First-principles data

PBEsol run on As7B6In (No. 146) finished: compression modulus = 119 GPa
PBEsol run on AsCsKNa (No. 164) finished: compression modulus = 13 GPa